Calculated properties

According to DFT-r2SCAN, the (111) surface of Hg6Ga2Se9 (P-4n2) (remark: perhaps lowered by a distortion) has a surface formation energy of 0.25 J/m^2. According to DFT-r2SCAN, rhombohedral YbGeF₆(01-12) surface (R-3, rhombohedral) (remark: perhaps lowered by a distortion) has a surface formation energy of 0.35 J/m^2.